Within SevenNet-0 (machine-learned potential), Cs2RbGaF6 (R-3) (remark: without LO-TO splitting) is found to have a highest zone-center phonon of 482 cm-1.

Within DFT (LDA), CsZnBiF6 (P312, trigonal) is found to have a calculated band gap of 4.25 eV.

Within HSE06+D3(BJ), AsOF (Pna2_1, orthorhombic) (uniaxial [001] strain of +2%) is found to have a volume of 17.3 Å³/atom.

Pb4CdTe5 (I4/m) was studied in hybrid DFT (HSE06), where its hole mass (harmonic mean over directions) equals 0.206 m_e.

Within hybrid DFT (HSE06), Mg2Sc2Zr (I4/mmm, tetragonal) is found to have a bulk modulus of 55 GPa.

SrHOI (P6_3mc, hexagonal) ((0001) in-plane biaxial strain of -3%) was studied in N12-SX, where its calculated smallest direct gap equals 4.545 eV.

Within PET-OMat-S (machine-learned potential), In2Ga2N3As (Cm, monoclinic) is found to have a volume of 16.6 Å³/atom.

Within BLYP, WGe2 (I4/mmm) (+1% uniaxial strain along [110]) is found to have a density of states within about 0.2 eV of the Fermi level of 0.344 states/eV per atom, a mean Fermi velocity of 4.179 10⁵ m/s, an energy relative to the unstrained cell of 1.477 meV/atom and a uniaxial stress, positive in tension of 2.756 GPa.

Within AM05, TaZr2MoP4 (Pmm2, orthorhombic) is found to have a density of states within about 0.2 eV of the Fermi level of 0.665 states/eV per atom.

TiMo3CN3 (Pm-3m, cubic) was studied in DFT (PBEsol), where its Poisson's ratio (Hill average) equals 0.329, its longitudinal speed of sound in a polycrystal equals 7.990 km/s, its transverse speed of sound in a polycrystal equals 4.038 km/s and its elastic Debye temperature equals 629.8 K.

Experimentally, CdSe (P63mc) has an electronic permittivity of 6. Experimentally, CdSe (phase not stated) has a refractive index of 2.45 (wavelength 1-8 um). cadmium selenide (P4_2/mnm, tetragonal) was studied in DFT (r2SCAN) (remark: doubtful: two programs disagree under PBEsol), where its mean electronic relative permittivity equals 6.075 and its long-wavelength refractive index (mean over directions) equals 2.465.

Mg3Zn4S5Se2 (R3m, rhombohedral) was studied in PBEsol+D3, where its hole mass (harmonic mean over directions) equals 0.654 m_e.

Within MACE-MPA-0 (machine-learned potential), Ba2Au2Sn (Immm, orthorhombic) ((100) in-plane biaxial strain of -3%) is found to have an energy relative to the unstrained cell of 10.17 meV/atom and a mean in-plane stress, positive in tension of -1.810 GPa.

K3Ag3As2 (R-3m, rhombohedral) was studied in DD-r2SCANH+SOC, where its calculated smallest direct gap equals 1.961 eV.

Ba2SrMg (P4/mmm, tetragonal) (in the Ba2SrZn lattice) was studied in DFT (PBEsol) (remark: doubtful), where its mean Fermi velocity equals 2.284 10⁵ m/s.

Within hybrid DFT (HSE06), AcRhH6 (R-3m) (-3% biaxial strain in the (0001) plane, other dimensions held) is found to have a calculated band gap of 3.09 eV.